transition-state theory on optB88-vdW//r²SCAN+rVV10 gives triethylaluminium adsorbed on amorphous SiO$_2$ with 4.1×10¹⁴ OH/cm² (1.45 nm² cell, gas at 10 Pa) (remark: not checked against measurements; one patch of a glass that a learned potential made; the slab has a lower form) a common logarithm of the fraction of sites occupied by the intact molecule at equilibrium at 250 °C, disregarding reactions of -4.5.